Computed values

According to DFT (r2SCAN), Zr₃NiO (space group Cmcm, orthorhombic) (T/K = 600) has a 3rd-order/2nd-order force ratio in percent for thermal displacements with classical statistics of 22, a percentage share of four-phonon interactions in the scattering of heat-conducting phonons of 8 and a wave-like tunneling share of κL in percent of 7.
At the r2SCAN+U level, CaFeSn2O6 (space group P42/nmc) (at 600 K) shows a 3rd-order/2nd-order force ratio in percent for thermal displacements with classical statistics of 21, a percentage share of four-phonon interactions in the scattering of heat-conducting phonons of 32 and a wave-like tunneling share of κL in percent of 41.
At the r2SCAN+U level, Mn2FeSbO6 (space group P21/c) (at 600 K) shows a 3rd-order/2nd-order force ratio in percent for thermal displacements with classical statistics of 21, a percentage share of four-phonon interactions in the scattering of heat-conducting phonons of 30 and a wave-like tunneling share of κL in percent of 45.
At the DFT (r2SCAN) level, LiScS₂ (space group R3̄m, rhombohedral) (T/K = 300) shows a 3rd-order/2nd-order force ratio in percent for thermal displacements with classical statistics of 19, a percentage share of four-phonon interactions in the scattering of heat-conducting phonons of 18 and a wave-like tunneling share of κL in percent of 4.